formula & theory & remark & result \\
\hline
gas-phase protolysis Cu(P(CH3)3)Cp + HCOOH → Cu(P(CH3)3)(HCOO) + CpH & ωB97M-V//ωB97X-D3(BJ) & this method missed its lab check on transition metals' reaction enthalpies & ΔH$_{rxn}$ at 298 K 4.6 kJ mol⁻¹; Gibbs free energy change for the reaction at 100 °C and 1 bar -3.2 kJ mol⁻¹; Gibbs free energy change for the reaction at 200 °C and 1 bar -5.1 kJ mol⁻¹; Gibbs free energy change for the reaction at 300 °C and 1 bar -6.9 kJ mol⁻¹; Gibbs free energy change for the reaction at 400 °C and 1 bar -8.7 kJ mol⁻¹ \\
homogeneous gas reaction in which VOCl$_{3}$ and SiH$_{2}$Cl$_{2}$ swap ligands to yield VH(O)Cl$_{2}$ and SiHCl$_{3}$ & PBE0-D3(BJ)//ωB97X-D3(BJ) & not checked against measurements & ΔH$_{rxn}$ at 298 K 41.3 kJ mol⁻¹ \\
homogeneous gas reaction in which WH(O)Cl$_{3}$ and BH$_{3}$ swap ligands to yield WH$_{2}$(O)Cl$_{2}$ and BH$_{2}$Cl & r²SCAN-D4//ωB97X-D3(BJ) & not checked against measurements & ΔH$_{rxn}$ at 298 K -19.5 kJ mol⁻¹ \\
reaction of WH$_{3}$F$_{3}$ with H$_{2}$ to form WH$_{4}$F$_{2}$ and HF in the gas phase & CCSD(T)//ωB97X-D3(BJ) & the same calculation in ωB97M-V missed its lab check on transition metals' reaction enthalpies & ΔH$_{rxn}$ at 298 K 108.3 kJ mol⁻¹ \\
the gas-phase ligand exchange Al(CH3)2Cl + GeH4 → AlH(CH3)Cl + GeH3CH3 & r²SCAN-D4//ωB97X-D3(BJ) & not checked against measurements & ΔH$_{rxn}$ at 298 K 23.8 kJ mol⁻¹ \\
the gas-phase protolysis SiH2F2 + H2 → SiH3F + HF & PBE0-D3(BJ)//ωB97X-D3(BJ) & - & ΔH$_{rxn}$ at 298 K 131.4 kJ mol⁻¹ \\
the gas-phase ligand exchange TaH(CH3O)4 + BH3 → TaH2(CH3O)3 + BH2OCH3 & ωB97M-V//ωB97X-D3(BJ) & not checked against measurements & ΔH$_{rxn}$ at 298 K -7.6 kJ mol⁻¹; Gibbs free energy change for the reaction at 100 °C and 1 bar -17.8 kJ mol⁻¹; Gibbs free energy change for the reaction at 200 °C and 1 bar -20.9 kJ mol⁻¹; Gibbs free energy change for the reaction at 300 °C and 1 bar -24.1 kJ mol⁻¹; Gibbs free energy change for the reaction at 400 °C and 1 bar -27.2 kJ mol⁻¹ \\
homogeneous gas reaction in which PtHCl(CO)$_{2}$ and BH$_{3}$ swap ligands to yield PtH$_{2}$(CO)$_{2}$ and BH$_{2}$Cl & PW6B95-D3(BJ)//ωB97X-D3(BJ) & not checked against measurements & ΔH$_{rxn}$ at 298 K -56.0 kJ mol⁻¹ \\
the gas-phase protolysis TaCp(CO)4 + PH3 → Ta(PH2)(CO)4 + CpH & PW6B95-D3(BJ)//ωB97X-D3(BJ) & the same calculation in ωB97M-V missed its lab check on transition metals' reaction enthalpies & ΔH$_{rxn}$ at 298 K 233.0 kJ mol⁻¹ \\
reaction of AlH(CH$_{3}$)$_{2}$ with CH$_{3}$SH to form Al(CH$_{3}$S)(CH$_{3}$)$_{2}$ and H$_{2}$ in the gas phase & PW6B95-D3(BJ)//ωB97X-D3(BJ) & - & ΔH$_{rxn}$ at 298 K -101.8 kJ mol⁻¹ \\
the gas-phase ligand exchange NiCl2 + SiH3N(CH3)2 → Ni(N(CH3)2)Cl + SiH3Cl & ωB97M-V//ωB97X-D3(BJ) & not checked against measurements & ΔH$_{rxn}$ at 298 K 20.4 kJ mol⁻¹; Gibbs free energy change for the reaction at 100 °C and 1 bar 18.4 kJ mol⁻¹; Gibbs free energy change for the reaction at 200 °C and 1 bar 17.8 kJ mol⁻¹; Gibbs free energy change for the reaction at 300 °C and 1 bar 17.2 kJ mol⁻¹; Gibbs free energy change for the reaction at 400 °C and 1 bar 16.7 kJ mol⁻¹ \\
homogeneous gas reaction in which RuH$_{2}$Cl$_{2}$ and AlH$_{3}$ swap ligands to yield RuH$_{3}$Cl and AlH$_{2}$Cl & PW6B95-D3(BJ)//ωB97X-D3(BJ) & not checked against measurements; a species has a lower, rearranged form; a species is a high-lying singlet, not what would really form & ΔH$_{rxn}$ at 298 K -42.2 kJ mol⁻¹ \\